Computed values

## Co_2 on clean α-MoO<sub>3</sub>(010), most stable structure that is 3D or stands on the surface
r²SCAN+rVV10 results
remark: may include a change of the surface itself; an atom lies within the surface
min. d(Co–Co), intracluster: 2.89 angstrom
shortest bond length to surface O: 1.83 angstrom
overall charge state of the cluster from Bader charge analysis: 2.11 e
net spin magnetisation of the cluster by Hirshfeld partitioning: 2.9 Bohr magnetons
adhesion energy of the cluster to the support, without cluster relaxation energy (positive = attractive): 6.69 eV